Q: What does B3LYP-D4/C-PCM with no outer waters give for aqueous [HfCl6]²⁻ (octahedral, singlet)?
A: The zero-point vibrational energy is 15.5 kJ/mol, the harmonic νs(Hf–L) is 308 cm⁻¹ and the hafnium coordination number (CN) is 6.

Q: What does LAK give for MnP-type ZrTe [Pnma] (r2SCAN structure, axes b < c < a)?
A: The areal ballistic conductance for transport normal to the (111) plane is 0.189 ×10¹⁵ S/m².

Task: estimate the harmonic transition-state theory on rev-vdW-DF2 result for the fragmentation Ta(HI)(NH)(a) → Ta(NH)(a) + HI(a) on (10-11)-oriented ε-TaN with nitrogen termination (remark: this method missed its lab check on barriers).
Answer: 200 °C forward rate constant, log10(k/s⁻¹) 5.4, 300 °C forward rate constant, log10(k/s⁻¹) 6.8, 400 °C forward rate constant, log10(k/s⁻¹) 7.8 and log10 of the reverse reaction rate per site in s⁻¹ at unit coverages and 300 °C 4.8

Q: What does r2SCAN+rVV10 give for adsorbed Cl atom on the bare (100) surface of TiC (at an adsorbate coverage of 0.82 per square nanometre)?
A: The net atoms-in-molecules (Bader) charge on the adsorbate is -0.65 e, the change in surface work function due to the adsorbate is 0.77 eV and the adsorbate spin magnetic moment from Hirshfeld partitioning (absolute value) is 0.00 μ_B.

Task: estimate the PBEsol with a finer k-mesh on r2SCAN+rVV10 geometries result for (001)-oriented polar orthorhombic HfO2 (space group Pca2_1) between short-circuited boron-terminated TiB2(0001) electrodes (tFE = 8 cation layers, TiB2 (AlB2 type) strained to the FE, abrupt interfaces, single domain, P referenced to Fm-3m fluorite) (remark: the same calculation in r2SCAN+rVV10 missed its lab check; includes any change in the interface's bonding).
Answer: ΔΦB for electrons (P away from electrode − P toward electrode) -0.47 eV

Task: estimate the r2SCAN+rVV10 result for a free-standing (110) slab of monoclinic (P21/c) HfO2 with 8 cation layers (biaxially strained by -1.5%, no adsorbates) (remark: not checked against measurements).
Answer: mean cation–O bond length for 2-coordinate O at the surface 1.98 Å, mean net Bader charge of surface O coordinated to 2 metal atoms -1.24 e, mean cation–O bond length for 3-coordinate O at the surface 2.09 Å and mean net Bader charge of surface O coordinated to 3 metal atoms -1.30 e

Q: What does r2SCAN give for a Ga atom (bonded to 5 O; 3.52 Å from the defect) at interstitial H (charge -1; as H on metal; nearest metals Ga at 1.8 Å, In at 1.9 Å, In at 2.7 Å, Ga at 2.9 Å and Ga at 3.4 Å) in amorphous indium-gallium oxide (1:2 In:Ga) (remark: such values missed their lab check; a learned potential made the glass; usually not the lowest form at this charge)?
A: The ⁷¹Ga C_Q is 23.7 MHz and the quadrupolar asymmetry is 0.27.

Q: What does RPBE give for F at the coincidence interface of Mo(110) with N-terminated wurtzite AlN(000-1) (one solute atom per 0.84 nm², matched at 6:5 surface cells, rotated by 19.5°, AlN strained by 1.4% and -0.6%) (remark: the same calculation in r2SCAN missed its lab check; an idealized interface, with no sites tried inside the AlN; a lower, rearranged form isn't counted; a lower, rearranged form on a fracture surface isn't counted)?
A: The ΔW_sep per solute atom (Rice-Wang), solute on the Mo fracture surface, negative for embrittlement is -1.95 eV.

Q: What does rev-vdW-DF2 give for the CH3C(CH2)CH3* + O* → CH3C(CH2)CH2* + OH* step on the (110) surface of W?
A: The C-H separation at the saddle point for the dissociating bond is 1.52 Å, the H–O distance in the transition state, forming bond is 1.17 Å, the transition-state imaginary-mode wavenumber with immobile slab atoms, sign dropped is 1070 cm⁻¹, the q_Bader(ads) at the TS is -1.73 e and the ZPVE correction to the forward barrier height is -0.12 eV.

Task: estimate the PBE0-D3(BJ) result for the gas-phase reaction GaBr3(NCMe) → GaBr3 + MeCN (NCMe: acetonitrile) (remark: this method missed its lab check).
Answer: bond-breaking enthalpy at 298 K 76.9 kJ/mol and molar reaction entropy Δ_rS_m at 298 K and 1 bar 138 J/(mol K)

Q: What does PBEsol on r2SCAN geometries give for amorphous MgSiO3 with one added Al atom (charge q = +3, average of all cells) (remark: not checked against measurements; a learned potential made the glass; a lower path may be missing)?
A: The migration barrier over 10 Å from the lowest-energy site is 3.84 eV.

Q: What does r2SCAN+rVV10 give for the reaction N-H* + SiMe3Cl → N-SiMe3* + HCl (SiMe3Cl = chlorotrimethylsilane) on amorphous Si3N4 surface with 4.3 NH2 nm⁻² and 4.3 NH nm⁻² (slab cell with a surface area of 1.16 nm²) (remark: this method missed its lab check on barriers; its edge-sharing tetrahedra may be unusually reactive; one patch of a glass that a learned potential made; the slab has a lower form)?
A: The barrier height measured from the adsorbed state is 0.92 eV and the transition-state energy relative to the separated reactants is 0.37 eV.

Q: What does HSE06 give for a divacancy (V2) in diamond-cubic Ge (at the measured lattice, charge -3, spin 1/2, about C1 symmetry, nucleus: Ge with 3 Ge at 2.48 to 2.50 Å, 3.34 Å from the atom with the most spin) (remark: probably depends on the cell's size; sensitive to the k-mesh)?
A: The spin density integrated over the atom's Voronoi cell is 0.105 electrons, the site-projected net spin of s character (PAW sphere) is 0.024 electrons, the site-projected net spin of p character (PAW sphere) is 0.038 electrons and the d-projected spin magnetization within the atom's PAW sphere is 0.001 electrons.

Q: What does ωB97M-V//ωB97X-D3(BJ) give for the gas-phase dissociative ionization e⁻ + BH3(OMe2) → BH3⁺ + Me2O + 2 e⁻ (remark: not checked against measurements)?
A: The 0 K thermochemical threshold energy is 12.65 eV.

Q: What does PBEsol give for H_O in a stack of (010)-oriented m-ZrO2 between (001)-oriented TiN electrodes with an O excess of 5.5 nm⁻² (mixed Ti/Zr site (1 Ti, 2 Zr), 2.0 Å from the electrode's outermost plane at interface 1, 9.2×10¹³ cm⁻²) (remark: one site in one model; the defect moves or rebonds away from this site; includes another atom's leaving its site; includes a wider rearrangement of the stack; not checked against measurements)?
A: The defect formation energy, EF set by the metal electrode, μ from the total energies of the H2 and O2 molecules is 1.09 eV.

Task: estimate the r2SCAN+rVV10 result for the reaction Si-O + H2 → Si-H + H-O of one molecule with one Si-O bond in OH-containing amorphous SiO2 (OH/Si molar ratio 1/6, cell composition Si36O75H6) (in the reactant complex for cleavage of one typical Si–O bond (length 1.62 Å, Si–O–Si angle 131°, Si center bound to 4 O, departing O to 2 Si)) (remark: the glass is a bond-switching model).
Answer: internuclear distance r between the attacked silicon and the leaving oxygen 1.61 Å, distance of the molecule's attacking hydrogen atom from the attacked silicon atom 2.93 Å, distance d(H–H) between the molecule's attacking atom and the atom being transferred 0.74 Å and distance between the leaving O and the transferred H 2.78 Å

Task: estimate the one-shot HSE06 on r2SCAN+rVV10 orbitals and geometries result for a slab model of the tetragonal Hf0.5Zr0.5O2 (101) surface (P42/nmc, free-standing, 6 cation layers) (indexed on a 3.6 × 3.6 × 5.2 Å cell, Hf and Zr in alternate planes, bare, doped with 1 Sr for Hf and 1 O vacancy per 45 Å² cell, dopants in the second cation layer) (remark: not checked against measurements; the doped film is only metastable).
Answer: solution energy relative to rock-salt SrO and monoclinic HfO2 -1.005 eV per Sr

Task: estimate the r2SCAN-D4//ωB97X-D3(BJ) result for the gas-phase dissociative electron attachment e⁻ + NiCp → Ni + Cp⁻ (remark: not checked against measurements; an electronic state is unsure).
Answer: 0 K thermochemical threshold energy 1.07 eV

Task: estimate the PBE0-D3(BJ)//ωB97X-D3(BJ) result for the reaction Ni(CO)3(PH3)(g) + e⁻ → Ni(CO)3⁻(g) + PH3(g) (remark: not checked against measurements; the double hybrid and the other functionals disagree).
Answer: 0 K thermochemical threshold energy -0.23 eV

Q: What does r2SCAN-D4//PBE0-D3(BJ) give for the gas-phase reaction Ge(iBu)Cl3 → GeHCl3 + Me2C=CH2 (remark: not checked against measurements)?
A: The enthalpy of activation at 298 K (one step) is 278.1 kJ/mol.

Task: estimate the r2SCAN+rVV10 result for a slab model of the orthorhombic Pca21 ZrO2 (001) surface (free-standing, 6 cation layers) (polar axis: c, positive face: 1 × (O → N) per cell, negative face: 1 × (O → F) per cell, cell area: 27 Å²) (remark: not checked against measurements).
Answer: percent change in the distance between cation planes 1 and 2 with respect to the bulk (counting from the positively polarized surface) -13.0 %, percent change in the distance between cation planes 2 and 3 with respect to the bulk (counting from the positively polarized surface) 1.6 %, percent change in the distance between cation planes 3 and 4 with respect to the bulk (counting from the positively polarized surface) -0.8 %, percent change in the distance between cation planes 4 and 5 with respect to the bulk (counting from the positively polarized surface) 0.5 % and percent change in the distance between cation planes 5 and 6 with respect to the bulk (counting from the positively polarized surface) -1.0 %

Task: estimate the ωB97M(2) with measured sublimation enthalpies and rev-vdW-DF2's formation energy of the solid result for the reaction NiCp(NO)(g) + 2/3 Si3H8(g) → NiSi2(s) + 2 C2H2(g) + CO(g) + 5/3 H2(g) + NH3(g) (remark: the same calculation in ωB97M-V missed its lab check).
Answer: reaction enthalpy at 298 K 0.50 eV

Task: estimate the PBEsol ΔSCF on r2SCAN+rVV10 geometries result for an N atom (in NH3, which has no bond to the surface; bonded to 3 H; accepting an H bond from O) of reacted NH2 (turned into NH3 (with H from the slab, with no bond to the surface)) on TiN(111), with a full layer of O in the places of the next N, and H on one O in three (coverage 1.08 per nm²) (remark: not checked against measurements; an idealized termination; other products may be lower; a charge-transfer final state, so the main line may lie higher).
Answer: N 1s binding energy shift relative to N bonded to 3 H in gas-phase NH3, with the work function of the adsorbate-free surface added -1.32 eV

Q: What does transition-state theory on HSE06-D3(BJ)//r2SCAN+rVV10 give for the reaction [C2H3O2]* + TiCl4 → Cl* + [C2H3O2]TiCl3* at a full inhibitor layer of acetic acid (bound by AcOH + OH* → C2H3O2* + H2O; 4.1 per nm²), less one molecule per cell, on OH-terminated amorphous TiO2 (4.1 OH nm⁻²) (10 Pa gas pressure, 1.46 nm² cell) (remark: not checked against measurements; one patch of a glass that a learned potential made; the product can fall back, so it assumes a further step that takes 1 s; with estimated vibrations)?
A: The base-10 logarithm of the per-site net rate in s⁻¹ at 150 °C, assuming no competing reactions is -4.0, the base-10 logarithm of the per-site net rate in s⁻¹ at 250 °C, assuming no competing reactions is -5.7 and the base-10 logarithm of the per-site net rate in s⁻¹ at 350 °C, assuming no competing reactions is -7.0.